Calculated properties

RPBE//r2SCAN+rVV10 gives the reaction HBr(g) → Br(surface) + 1/2 H2(g) on initially bare InP(110), after adsorbing 2.7 Br per nm² (1.47 nm² cell) (remark: r2SCAN+rVV10 missed its lab check on metals; a rebuilt layer, which a real surface needn't reach) a mean reaction energy (from zero up to this coverage) of -0.85 eV.

r²SCAN predicts that a near-interfacial In DB backed by one O and two P in the Al2O3/InP(001) heterostructure (In-terminated substrate) (0.5 Å into the InP from interface 1, the upper cation-terminated (001) face of InP against Al2O3, total charge -1, reaction: In-H + H in a bond of the channel → bare In + H2) (remark: one path at one site in one model; the bonds that change differ from those named; not checked against measurements) has an energy of the initial state relative to the neutral dangling bond alone, H2 in the gas and an electron at the conduction edge of InP of 0.58 eV, an energy of the transition state relative to the neutral dangling bond alone, H2 in the gas and an electron at the conduction edge of InP of 1.39 eV and an energy of the final state relative to the neutral dangling bond alone, H2 in the gas and an electron at the conduction edge of InP of 0.17 eV.